DFT results

| Crystal | Space group | Case | Theory | Remark | Work function [eV] | measured |
|---|---|---|---|---|---|---|
| Ni4GeSi | Pmn21 | (010) surface, 15.0 Å film | r2SCAN | - | 4.71 | - |
| Nb5V2 (100) | C2/m | 13.9 Å film | PBEsol | - | 3.94 | - |
| Mn2FeGe (100) | Ama2 | 4.2 Å film | PBE | - | 4.46 | - |
| Ti3Cr2N5 (100) | C2/m | 8.5 Å film | PBEsol | - | 3.67 | - |
| WC-type MoP (11-20) | - | 8.1 Å film | PBEsol | - | 4.62 | - |
| ordered MnSi0.5Ge0.5 (100) | P21 | 13.7 Å film | PBE | - | 4.26 | - |
| HfSnSe2Te2 | P2/m | atomically thin sheet, 2 layers | RPBE | - | 5.38 | - |
| ordered Ta0.5Nb0.5Sb (100) | Imm2 | 9.2 Å film | PBE | - | 4.48 | - |
| InAl5 (010) | C2/m | 9.1 Å film | PBE | - | 3.97 | - |
| TiCr2Si6 (001) | C222 | 19.0 Å film | PBE | doubtful | 4.44 | - |
| Ga2AlAsSb2 (100) | I-4m2 | 10.7 Å film | PBEsol | - | 4.38 | - |
| Ti4Al2CN (10-10) | P-3m1 | 13.0 Å film | PBEsol | - | 3.81 | - |
| ordered Zr0.5Ti0.5N (11-20) | P-6m2 | 9.2 Å film | LDA | - | 3.81 | - |
| ordered Hf0.4Zr0.6N (100) | C2/m | 13.9 Å film | r2SCAN+SOC | - | 3.94 | - |
| CaMoS2Cl (100) | I-4m2 | 5.7 Å film | PBE | - | 4.30 | - |
| TiMoSi2 (100) | Imm2 | 7.7 Å film | PBEsol | - | 3.89 | - |
| LiTlGe (10-10) | P63mc | 7.8 Å film | PBE | - | 3.11 | - |
| WC-type TaC (11-20) | - | 10.7 Å film | PBEsol | - | 4.16 | TaC (Fm-3m): work function = 3.7 eV (approximate, in vacuum) |
| MoCo2B4 (001) | Immm | 12.4 Å film | r2SCAN | - | 5.07 | - |
| hcp La (10-10) | P63/mmc | 15.9 Å film | revPBE+D3(BJ) | doubtful: the k-mesh, or the interpolation on it, may be too coarse | 2.80 | La (α, hexagonal, P63/mmc): work function = 3.5 eV |
| HfPtSi2 | Pmc21 | (010) surface, 20.4 Å film | r2SCAN | - | 3.53 | - |
| VWCN (11-20) | R3m | 6.0 Å film | PBE | - | 4.36 | - |
| CrRuCuIn (110) | P4mm | 4.5 Å film | PBEsol | not the ground state; doubtful: the cells may differ in a second way, such as a distortion that only some of them made, so their differences needn't come from the stated change | 4.48 | - |
| beta-WP2 (010) | - | 16.7 Å film | revPBE | - | 4.81 | - |
| NbSb2 (010) | C2/m | 5.4 Å film | PBEsol | - | 4.43 | - |
| PdPb2 | I4/mcm | (101) surface, 6.8 Å film | r2SCAN | - | 3.96 | - |
| rutile VO2 | P42/mnm | (100) surface, 6.8 Å film | PBEsol | - | 5.71 | VO2 (P21/c): work function = 4.81 eV |
| CuInAl (110) | Fmmm | 8.8 Å film | PBEsol | - | 4.03 | - |
| ordered Hf0.5Zr0.5Si (100) | P21/m | 15.9 Å film | PBE | - | 3.56 | - |
| NiCu3 (11-20) | R-3m | 6.2 Å film | r2SCAN | doubtful: the cells may be in different spin or electronic states, so their differences needn't come from the stated change | 4.43 | - |
| CrMnP2S6 | C2 | atomically thin sheet, 1 layer | LDA | - | 4.50 | - |
| L12 TaCo3 (111) | - | 6.2 Å film | PBE | - | 4.93 | - |